First-principles data

Within MACE-MPA-0 (machine-learned potential), Sr2Pd4As3Pb (P-4m2, tetragonal) ((110)-plane biaxial strain: -0.75%) is found to have an E(ε) − E(0) of 0.691 meV atom⁻¹ and an avg. in-plane stress (+ = tension) of -0.682 GPa.

Within PET-OMat-S (machine-learned potential), chalcopyrite CuBSe2 (I-42d, tetragonal) ((100)-plane biaxial strain: +1%) is found to have an E(ε) − E(0) of 1.407 meV atom⁻¹ and an avg. in-plane stress (+ = tension) of 1.302 GPa.

Within SevenNet-l3i5 (machine-learned potential), MnCo7 (Fm-3m) (-0.5% biaxial strain in the (110) plane) is found to have an E(ε) − E(0) of 0.591 meV atom⁻¹ and an avg. in-plane stress (+ = tension) of -1.873 GPa.

C5FeO5 (C2/c, monoclinic) ((100)-plane biaxial strain: -1.2%) was studied in rVV10, where its E(ε) − E(0) equals 0.318 meV atom⁻¹ and its avg. in-plane stress (+ = tension) equals -0.287 GPa.

Ag3PS4 (Pmn21) (-3.6% uniaxial strain along [010]) was studied in r2SCAN meta-GGA, where its E(ε) − E(0) equals 1.931 meV atom⁻¹ and its uniaxial stress (+ tensile, − compressive) equals -0.834 GPa.

PdSe2 (P21/c) (-3% biaxial strain in the (010) plane, other dimensions held) was studied in optB88-vdW, where its E(ε) − E(0) equals 15.48 meV atom⁻¹ and its avg. in-plane stress (+ = tension) equals -3.842 GPa.

C12H16Cl2AuN4O2 (P-1, triclinic) ((001)-plane biaxial strain: +1.6%) was studied in r²SCAN+D3(BJ), where its E(ε) − E(0) equals 0.304 meV atom⁻¹ and its avg. in-plane stress (+ = tension) equals 0.284 GPa.

GaB4As3PSb (P1) (-2% biaxial strain in the (100) plane) was studied in SevenNet-l3i5+D3(BJ) (machine-learned potential), where its E(ε) − E(0) equals 8.588 meV atom⁻¹ and its avg. in-plane stress (+ = tension) equals -4.641 GPa.

MnO2 (Pnnm, orthorhombic) ((001)-plane biaxial strain: +1.5%) was studied in PET-OMat-S (machine-learned potential), where its E(ε) − E(0) equals 4.374 meV atom⁻¹ and its avg. in-plane stress (+ = tension) equals 4.685 GPa.

laitakarite (Bi4Se3) (under biaxial strain of +2% in the (10-10) plane, other dimensions fixed) was studied in CHGNet 0.3.0+D3(BJ) (machine-learned potential), where its E(ε) − E(0) equals 6.116 meV atom⁻¹ and its avg. in-plane stress (+ = tension) equals 1.497 GPa.

CsIrF6 (R-3m, rhombohedral) (-0.75% uniaxial strain parallel to [0001]) was studied in MACE-MPA-0 (machine-learned potential), where its E(ε) − E(0) equals 0.101 meV atom⁻¹ and its uniaxial stress (+ tensile, − compressive) equals -0.205 GPa.

Within PET-OMat-S (machine-learned potential), Heusler MnCo2Ge ((001)-plane biaxial strain: -1.5%) is found to have an E(ε) − E(0) of 3.925 meV atom⁻¹ and an avg. in-plane stress (+ = tension) of -3.399 GPa.

B2 PdAl ((001)-plane biaxial strain: +1.6%) was studied in LAK (remark: doubtful: the k-mesh, or the interpolation on it, may be too coarse), where its E(ε) − E(0) equals 1.492 meV atom⁻¹ and its avg. in-plane stress (+ = tension) equals 1.612 GPa.

PuCoC2 (Amm2, orthorhombic) (under biaxial strain of +2.25% in the (001) plane, other dimensions fixed) was studied in CHGNet 0.3.0 (machine-learned potential), where its E(ε) − E(0) equals 11.79 meV atom⁻¹ and its avg. in-plane stress (+ = tension) equals 6.344 GPa.

Within MEAM (force field), Ti (R-3m, rhombohedral) (+1.6% uniaxial strain parallel to [1-100]) is found to have an E(ε) − E(0) of 1.714 meV atom⁻¹ and a uniaxial stress (+ tensile, − compressive) of 1.945 GPa.

In5GaAs2Sb4 (Cm) (+1% biaxial strain in the (010) plane, other dimensions held) was studied in PET-OMat-S (machine-learned potential), where its E(ε) − E(0) equals 1.971 meV atom⁻¹ and its avg. in-plane stress (+ = tension) equals 0.935 GPa.

B5P2Bi2Sb (R3m) (-1.2% biaxial strain in the (11-20) plane) was studied in DFT (PBEsol), where its E(ε) − E(0) equals 3.972 meV atom⁻¹ and its avg. in-plane stress (+ = tension) equals -3.324 GPa.

VNiSi (Pnma, orthorhombic) ([001], [100] shear strain component = +1.5%) was studied in PET-OMAD-S (machine-learned potential), where its E(ε) − E(0) equals 0.815 meV atom⁻¹ and its shear stress τ equals 1.466 GPa.

Within MACE-MPA-0 (machine-learned potential), Rh8Au (I4/mmm, tetragonal) ((001)-plane biaxial strain: -3%) is found to have an E(ε) − E(0) of 31.09 meV atom⁻¹ and an avg. in-plane stress (+ = tension) of -12.26 GPa.

NiAg4Al5 (P3m1, trigonal) ((0001)-plane biaxial strain: -2%) was studied in PET-OMat-S (machine-learned potential), where its E(ε) − E(0) equals 5.755 meV atom⁻¹ and its avg. in-plane stress (+ = tension) equals -2.991 GPa.

Fe5Co6In (Immm, orthorhombic) ((001)-plane biaxial strain: -1.6%) was studied in MACE-MPA-0 (machine-learned potential), where its E(ε) − E(0) equals 7.908 meV atom⁻¹ and its avg. in-plane stress (+ = tension) equals -6.715 GPa.

Within DFT (PBEsol), BaTiSe3 (P3m1, trigonal) ([0001], [11-20] shear strain component = +4.5%) is found to have an E(ε) − E(0) of 4.726 meV atom⁻¹ and a shear stress τ of 1.285 GPa.

2H-CuAlO2 ([1-100], [0001] shear strain component = +6.75%) was studied in DFT (PBEsol), where its E(ε) − E(0) equals 5.407 meV atom⁻¹ and its shear stress τ equals 2.595 GPa.

GeSiO4 (Fdd2, orthorhombic) (+3% [001] uniaxial strain, lateral dimensions fixed) was studied in r2SCAN meta-GGA (remark: doubtful), where its E(ε) − E(0) equals 5.614 meV atom⁻¹.